Computed values

baddeleyite (ZrO2), substitutional arsenic impurity at the oxygen site (As_O), 3-fold Zr-coordinated O site, mean distance 2.09 Å, total magnetic moment 1 μB for q = 0 and 0 μB for q = -1 by DFT-HSE06 (remark: it has rearranged away from the named sites; one charge is never the lowest (negative U)) -> offset ΔQ of the potential energy curve minima for charge states 0 and -1 2.23 amu^½ Å, maximum atomic displacement between charge states 0 and -1 0.16 Å
AlN, substitutional chlorine impurity at the nitrogen site (Cl_N), total spin moment of 1 μB in the +1 charge state and 0 μB in the 0 charge state, with a metastable structure in the 0 charge state by DFT-r2SCAN -> offset ΔQ of the potential energy curve minima for charge states +1 and 0 1.44 amu^½ Å, maximum atomic displacement between charge states +1 and 0 0.13 Å
tetragonal HfSiO4 (I4_1/amd), substitutional zinc impurity at the hafnium site (Zn_Hf), total magnetic moment 1 μB for q = -1 and 0 μB for q = -2 by HISS (remark: one charge is never the lowest (negative U)) -> offset ΔQ of the potential energy curve minima for charge states -1 and -2 3.13 amu^½ Å, maximum atomic displacement between charge states -1 and -2 0.21 Å
polar orthorhombic HfO2 (Pca2_1), substitutional aluminum impurity at the hafnium site (Al_Hf), total magnetic moment 1 μB for q = 0 and 0 μB for q = -1 by DFT-r2SCAN (remark: the same atoms are lower as another defect) -> offset ΔQ of the potential energy curve minima for charge states 0 and -1 2.92 amu^½ Å, maximum atomic displacement between charge states 0 and -1 0.18 Å
Si, carbon–tin defect pair (C_i–Sn_Si), total magnetic moment 1 μB for q = +1 and 0 μB for q = 0 by DD-r2SCAN -> offset ΔQ of the potential energy curve minima for charge states +1 and 0 0.99 amu^½ Å, maximum atomic displacement between charge states +1 and 0 0.11 Å
α-quartz SiO2, oxygen divacancy (Va_O–Va_O), total spin moment of 1 μB in the +1 charge state and 0 μB in the 0 charge state, with a metastable structure in the 0 charge state by HISS (remark: one charge is never the lowest (negative U)) -> offset ΔQ of the potential energy curve minima for charge states +1 and 0 2.31 amu^½ Å, maximum atomic displacement between charge states +1 and 0 0.36 Å
GaP, substitutional cobalt impurity at the gallium site (Co_Ga), total magnetic moment 2 μB for q = 0 and 3 μB for q = -1 by DFT-r2SCAN (remark: depends on the cell's size) -> offset ΔQ of the potential energy curve minima for charge states 0 and -1 1.02 amu^½ Å, maximum atomic displacement between charge states 0 and -1 0.04 Å
N replacing O near the interface of an amorphous SiO2 layer on amorphous InGaZnO4, mixed Ga/In/Zn coordination (1/1/1), 6.5 Å inside a-InGaZnO4 from interface 1 by DFT-HSE06 (remark: one site in one model; the glass itself may hold the carrier; includes a wider rearrangement of the stack; not converged with the cell's size; an unsure charge correction; this method missed its lab check; includes rebonding) -> total mass-weighted displacement, +4/-1 39.4 amu^½ Å